Crystal, Space group, System, Method, Result
La11Mn4In5Ga4, Cmmm, -, DFT (PBE), lattice parameter a 14.68 angstrom; lattice parameter b 21.91 angstrom; c-axis lattice parameter 4.006 angstrom
LuRu3B2, P6/mmm, -3% biaxial strain in the (0001) plane, DFT-LDA, density of electronic states g(E) within roughly 0.2 eV on either side of the Fermi level 0.596 states/eV per atom